Calculated properties

Formula; Space group; Case; Functional; Remark; Result
TiAl3; I4/mmm; Ga migration by the vacancy mechanism, on Al's site, paired with a vacancy of Al; r2SCAN meta-GGA; -; "Bader charge of Ga (in the lowest state) -1.26 e; magnetic moment of Ga (in the lowest state) 0.0 μB; relaxation volume (in the lowest state) -2.9 Å³; shortest Ga-Al distance (in the lowest state) 2.68 Å; shortest Ga-Ti distance (in the lowest state) 2.84 Å"
hexagonal gallium(III) nitride; -; vacancy on the nitrogen sublattice next to substitutional arsenic on the nitrogen site, defect charge of +1; r2SCAN meta-GGA; -; "Bader charge of Ga (one atom 1.3 Å from the defect's centre) 0.87 e; Bader charge of Ga (mean over 2 atoms 2.6 Å from the defect's centre) 1.42 e; Bader charge of Ga (mean over 2 atoms 2.8 Å from the defect's centre) 1.42 e; Bader charge of N (mean over 2 atoms 2.8 Å from the defect's centre) -1.59 e; Bader charge of Ga (one atom 3.3 Å from the defect's centre) 1.16 e; Bader charge of N (mean over 2 atoms 3.5 Å from the defect's centre) -1.59 e"
indium gallium zinc oxide (InGaZnO4); P2/m; substitutional aluminum on the gallium site next to substitutional aluminum on the gallium site, net charge 0, row-wise ordering of Ga and Zn atoms; r2SCAN meta-GGA; -; "Bader charge of Ga (mean over 2 atoms 3.5 Å from the defect's centre) 1.92 e; Bader charge of O (one atom 3.5 Å from the defect's centre) -1.30 e; Bader charge of Zn (mean over 2 atoms 4.3 Å from the defect's centre) 1.33 e"
β-gallia; -; oxygen self-interstitial next to substitutional tin on the gallium site, defect charge -1, 3-fold O site (O–Ga 1.84–1.94 Å) and 6-fold Ga site (Ga–O 1.94–2.07 Å); r2SCAN meta-GGA; -; "Bader charge of Ga (one atom 2.9 Å from the defect's centre) 1.95 e; Bader charge of O (one atom 3.0 Å from the defect's centre) -1.31 e; Bader charge of Ga (one atom 3.1 Å from the defect's centre) 1.94 e; Bader charge of O (mean over 2 atoms 3.4 Å from the defect's centre) -1.30 e; Bader charge of O (one atom 3.5 Å from the defect's centre) -1.31 e; Bader charge of O (one atom 3.7 Å from the defect's centre) -1.29 e"
extra Ga atom in borosilicate glass with four B to 15 Si; -; q = +1, cell-to-cell mean; r2SCAN meta-GGA; the glass is a bond-switching model; "Bader charge of Ga (at the start of migration) 0.88 e; net spin moment (at the start of migration) 0 μB; distance from Ga to its nearest atom (at the start of migration) 2.50 Å; strain energy of the glass (at the start of migration) 0.31 eV"
cubic gallium(III) arsenide; -; arsenic self-interstitial, charge +1, atom: Ga with 4 As at 2.45 to 2.51 Å, 4.2 Å from the defect; r2SCAN meta-GGA; -; "Bader charge of Ga (ground state) 0.65 e; change in the Bader charge of Ga (from the perfect crystal) -0.02 e"
Ga_i in amorphous Ti42C17N41; -; optimized from starting points in the largest free-volume pockets, avg. over sites; r2SCAN meta-GGA; a learned potential made the glass; "Bader charge of Ga (at the easiest hop's saddle) 0.82 e; Bader volume of Ga (at the easiest hop's saddle) 14.5 Å³; magnetic moment of Ga (at the easiest hop's saddle) 0.0 μB; distance from Ga to its nearest atom (at the easiest hop's saddle) 1.97 Å"
ruthenium metal (Ru); P6_3/mmc; substitutional Ga solute on the Ru site at a coherent (10-12) twin boundary; r2SCAN meta-GGA; -; "Bader charge of Ga (on the tighter site in the fault plane) 0.42 e; distance from Ga to its nearest atom (on the tighter site in the fault plane) 2.541 Å; Bader charge of Ga (far from the fault) 0.43 e; distance from Ga to its nearest atom (far from the fault) 2.665 Å; relaxation volume (far from the fault) 0.8 Å³"